## cubic BaSrAuSn (space group F-43m, No. 216)
r2SCAN results
density: 6.78 g/cm3
energy relative to competing phases: 140 meV atom⁻¹
cohesive energy (E_coh): 3.32 eV per atom
DOS(EF): 0.91 per eV per atom